Calculated properties

A C atom (in C12H15HfO; bonded to 3 C and Hf; one of 2 alike) of the adsorbed product of the step O-Hf(MeCp)2(OMe)* + H2O → O-Hf(MeCp)2(OH)* + MeOH (earlier: Hf(MeCp)2Me(OMe) binds at O-H and loses Me as CH4) on hydroxylated monoclinic HfO2 (-111) facet with 2.3 terminal OH and 2.3 μ-OH groups per nm² (coverage 0.76 per nm²) was studied in r2SCAN on r2SCAN+rVV10 geometries (remark: the product may have lower forms), where its Bader charge of C (ground state) equals -0.17 e, its Bader charge of C (with the core hole, counting its charge) equals -1.26 e, its adsorbate's gain of Bader electrons with the core hole (which overstates the charge transfer) equals 0.15 and its range of the initial-state C 1s shifts over the like atoms (highest less lowest) equals 0.16 eV.